First-principles data

With HSE06, we obtain for Ta substituting for V in VWSn (I4/mmm) (1 in 10) a D(E) averaged from about 0.4 eV below to about 0.4 eV above E<sub>F</sub> of 0.562 states/eV per atom.

Calculations on K substituting for Sr in alpha-Sr2VO4 (I4/mmm) (1 in 10) with r2SCAN yield a D(E) averaged from about 0.4 eV below to about 0.4 eV above E<sub>F</sub> of 0.251 states/eV per atom, a spin polarization near the Fermi level of 88.52 %, a net spin magnetisation per cell of 3.955 Bohr magnetons and a maximum atom-resolved spin moment of 0.722 Bohr magnetons.

Calculations on a neutral N interstitial in CaRu6P4 (P-6m2) (33-atom cell) with r2SCAN yield a D(E) averaged from about 0.4 eV below to about 0.4 eV above E<sub>F</sub> of 0.520 states/eV per atom.

Calculations on the neutral Al vacancy (V<sub>Al</sub>) (site 2 of 3) in GaAl<sub>3</sub>PSb<sub>3</sub> (R3m) (32-atom cell) with HSEsol yield a D(E) averaged from about 0.4 eV below to about 0.4 eV above E<sub>F</sub> of 0.202 states/eV per atom.

With LDA, we obtain for CaNi<sub>3</sub>Cu<sub>2</sub> (P6/mmm) a D(E) averaged from about 0.4 eV below to about 0.4 eV above E<sub>F</sub> of 0.984 states/eV per atom.

With PBEsol, we obtain for a neutral Ag-on-Pd antisite defect (Ag<sub>Pd</sub>) (site 1 of 4) in FePd<sub>9</sub>Ag<sub>2</sub> (P4/mmm) (24-atom cell) a D(E) averaged from about 0.4 eV below to about 0.4 eV above E<sub>F</sub> of 0.942 states/eV per atom, a spin polarization near the Fermi level of -20.32 %, a net spin magnetisation per cell of 9.137 Bohr magnetons and a maximum atom-resolved spin moment of 3.314 Bohr magnetons.

Calculations on Ag<sub>9</sub>Zn<sub>2</sub>Ga (P4/mmm) with r2SCAN+D4 yield a D(E) averaged from about 0.4 eV below to about 0.4 eV above E<sub>F</sub> of 0.288 states/eV per atom.

Calculations on Si substituting for Bi (Si<sub>Bi</sub>) in In<sub>3</sub>Bi<sub>3</sub>Se<sub>8</sub> (R-3m) (1 in 6) with optB88-vdW yield a D(E) averaged from about 0.4 eV below to about 0.4 eV above E<sub>F</sub> of 0.219 states/eV per atom.

Calculations on Pb substituting for Al (Pb<sub>Al</sub>) in Cu<sub>2</sub>AlS<sub>3</sub> (Cc) (1 in 6) with HSE06 yield a D(E) averaged from about 0.4 eV below to about 0.4 eV above E<sub>F</sub> of 0.374 states/eV per atom.

Calculations on Hf substituting for Y (next to 5 P and 1 Se) in Y4P3Se (I4/mmm) (1 in 16) with LDA yield a D(E) averaged from about 0.4 eV below to about 0.4 eV above E<sub>F</sub> of 0.261 states/eV per atom.

Calculations on ZrPt6Sn (P4/mmm) with r2SCAN+SOC yield a D(E) averaged from about 0.4 eV below to about 0.4 eV above E<sub>F</sub> of 0.293 states/eV per atom.

Calculations on Sc substituting for Nb (Sc<sub>Nb</sub>) in NbS (P3m1) (1 in 18) with HSE06 (remark: doubtful: the cell isn't fully relaxed) yield a D(E) averaged from about 0.4 eV below to about 0.4 eV above E<sub>F</sub> of 0.480 states/eV per atom.

Calculations on a neutral Ga interstitial in Ba3CaGa3 (P63/mmc) (42-atom cell) with PBEsol yield a D(E) averaged from about 0.4 eV below to about 0.4 eV above E<sub>F</sub> of 0.595 states/eV per atom.

With vdW-DF2, we obtain for ScTi<sub>15</sub>In<sub>4</sub>C<sub>8</sub>P<sub>4</sub> (P3m1) a D(E) averaged from about 0.4 eV below to about 0.4 eV above E<sub>F</sub> of 0.526 states/eV per atom.

With SCAN, we obtain for FrRbO<sub>4</sub> (C2/m) a D(E) averaged from about 0.4 eV below to about 0.4 eV above E<sub>F</sub> of 1.387 states/eV per atom.

With optB88-vdW, we obtain for Hg substituting for Al (Hg<sub>Al</sub>) in 211 MAX phase Nb<sub>2</sub>AlC (1 in 8) a D(E) averaged from about 0.4 eV below to about 0.4 eV above E<sub>F</sub> of 0.401 states/eV per atom.

Calculations on Ta2AlC MAX phase (P63/mmc) with PBEsol yield a D(E) averaged from about 0.4 eV below to about 0.4 eV above E<sub>F</sub> of 0.310 states/eV per atom.

Calculations on a neutral H interstitial in LaPt4Ge12 (Im-3) (34-atom cell) with PBEsol yield a D(E) averaged from about 0.4 eV below to about 0.4 eV above E<sub>F</sub> of 0.431 states/eV per atom.

Calculations on the neutral Rh vacancy (V<sub>Rh</sub>) (site 2 of 3) in La<sub>2</sub>MnRh<sub>4</sub>Ge<sub>3</sub> (P-4m2) (30-atom cell) with HSE06 (remark: not the ground state) yield a D(E) averaged from about 0.4 eV below to about 0.4 eV above E<sub>F</sub> of 0.446 states/eV per atom, a spin polarization near the Fermi level of -1.91 %, a net spin magnetisation per cell of 12.9 Bohr magnetons and a maximum atom-resolved spin moment of 4.291 Bohr magnetons.

Calculations on a neutral N-on-C antisite defect (N<sub>C</sub>) in Nb<sub>3</sub>CN<sub>2</sub> (Cmc2<sub>1</sub>) (24-atom cell) with vdW-DF3-opt1 yield a D(E) averaged from about 0.4 eV below to about 0.4 eV above E<sub>F</sub> of 0.330 states/eV per atom.

With HSE06, we obtain for Na substituting for Ag in hcp Ag (P63/mmc) (1 in 36) a D(E) averaged from about 0.4 eV below to about 0.4 eV above E<sub>F</sub> of 0.236 states/eV per atom.

Calculations on Zn substituting for Si (Zn<sub>Si</sub>) (next to 3 Co, 4 Hf, 1 Nb and 1 Si) in HfNbCoSi<sub>2</sub> (C2/m) (1 in 12) with PBEsol yield a D(E) averaged from about 0.4 eV below to about 0.4 eV above E<sub>F</sub> of 0.621 states/eV per atom.

With PBEsol, we obtain for Hf substituting for Zr (Hf<sub>Zr</sub>) in ZrTiPd (P4/nmm) (1 in 8) a D(E) averaged from about 0.4 eV below to about 0.4 eV above E<sub>F</sub> of 0.819 states/eV per atom.

With r2SCAN+rVV10, we obtain for Al substituting for Co (Al<sub>Co</sub>) in B2 CoGa (1 in 16) (remark: doubtful: the cell isn't fully relaxed) a D(E) averaged from about 0.4 eV below to about 0.4 eV above E<sub>F</sub> of 0.390 states/eV per atom, a spin polarization near the Fermi level of 19.76 %, a net spin magnetisation per cell of 6.148 Bohr magnetons and a maximum atom-resolved spin moment of 1.099 Bohr magnetons.